Calculated properties

hexagonal TiAlSi (P$\bar{6}$2m, hexagonal) / DFT (PBEsol) / density of states within about 0.2 eV of the Fermi level 0.824 states/eV per atom / shear modulus (Hill average) 45.87 GPa / Young's modulus (Hill average) 123.4 GPa / elastic constant C11 194.6 GPa / elastic constant C12 134.6 GPa / elastic constant C13 89.20 GPa
tetragonal SrPtTe (I4$_{1}$md, tetragonal), on the lattice of BaPtTe / hybrid DFT (HSE06) (remark: doubtful: the k-points may have missed a band edge, or a crossing of bands) / theoretical band gap 0.2 eV